Calculated properties

Ge9SnSi2 (Cm, No. 8) was studied in DFT-HSE06 (remark: doubtful: it includes the strain energy of another functional's geometry), where its energy of mixing ΔE_mix (reference states: Ge3Si and Ge3Sn, both in space group Cm) equals 10.76 meV per atom.